First-principles data

Q: What does Boltzmann equation in the hybrid HSE06 give for Cs2I4O11 [#4] (temperature: 300)?
A: The average κL at 300 K (HSE06, BTE) is 0.56 W/m·K, the LTC in the most thermally resistive direction at 300 K from the phonon Boltzmann equation at the HSE06 level is 0.45 W/m·K, the κL anisotropy (max/min) at 300 K from the HSE06 phonon BTE is 1.65, the HSE06-BTE average phonon linewidth normalized by frequency at 300 K is 6.32 % and the ratio of coherences' conductivity κC to total lattice thermal conductivity at 300 K (Boltzmann equation, HSE06) is 45.58 %.

Q: What does Boltzmann equation in the hybrid HSE06 give for HfN5TaZn3 [#4] (temperature: 300)?
A: The average κL at 300 K (HSE06, BTE) is 16.33 W/m·K, the smallest principal value of the lattice thermal conductivity tensor at 300 K (HSE06) is 14.3 W/m·K, the κL anisotropy (max/min) at 300 K from the HSE06 phonon BTE is 1.23, the HSE06-BTE average phonon linewidth normalized by frequency at 300 K is 0.83 % and the ratio of coherences' conductivity κC to total lattice thermal conductivity at 300 K (Boltzmann equation, HSE06) is 1.39 %.

Q: What does Boltzmann equation in the hybrid HSE06 give for zincblende zinc monosulfide (temperature: 300)?
A: The average κL at 300 K (HSE06, BTE) is 35.39 W/m·K, the LTC in the most thermally resistive direction at 300 K from the phonon Boltzmann equation at the HSE06 level is 35.39 W/m·K, the κL anisotropy (max/min) at 300 K from the HSE06 phonon BTE is 1.00, the HSE06-BTE average phonon linewidth normalized by frequency at 300 K is 1.93 % and the ratio of coherences' conductivity κC to total lattice thermal conductivity at 300 K (Boltzmann equation, HSE06) is 1.00 %.
As measured, ZnS (F-43m) has a thermal conductivity of 26.5 W/(m K) (zincblende, 273 K).

Q: What does Boltzmann equation in the hybrid HSE06 give for vaterite LuBO3 [C2/c] (temperature: 300)?
A: The average κL at 300 K (HSE06, BTE) is 4.35 W/m·K, the LTC in the most thermally resistive direction at 300 K from the phonon Boltzmann equation at the HSE06 level is 3.74 W/m·K, the κL anisotropy (max/min) at 300 K from the HSE06 phonon BTE is 1.42, the HSE06-BTE average phonon linewidth normalized by frequency at 300 K is 2.61 % and the ratio of coherences' conductivity κC to total lattice thermal conductivity at 300 K (Boltzmann equation, HSE06) is 10.57 %.